Crystal, Symmetry, Case, Method, Result
Al4IrCaSi2, P4/mmm, -, DFT-HSE06, compression modulus 102 GPa
PtCo2Mn9, P-3m1, -, PET-OMat-S (machine-learned potential), θD from the mean sound velocity 439.6 K
SnSi2Ge3, Cm, -, DFT-r2SCAN, lowest zone-center optical phonon frequency (negative if imaginary) 72.20 cm^-1
Y2C, Cmcm, -, PET-OMAD-S (machine-learned potential), relative total energy (R-3m phase taken as zero) 60.64 meV/atom
Ga7InSe6S2, P3m1, at 0.5 GPa, PET-OMAD-S+D3(BJ) (machine-learned potential), lowest zone-center optical phonon frequency (negative if imaginary) 17.48 cm^-1
AuKH2, Immm, -, AM05, calculated Eg (direct) 1.228 eV
Zn3CdSeTe3, Amm2, -, GW (G0W0 from r2SCAN), calculated Eg (direct) 1.922 eV
Y3AlHf2N4, Cm, -, BEEF-vdW, D(E) averaged from about 0.4 eV below to about 0.4 eV above EF 0.443 states/eV per atom; alloy formation enthalpy from the R-3m parent compounds Al2HfN2 and Y2HfN2 14.72 meV/atom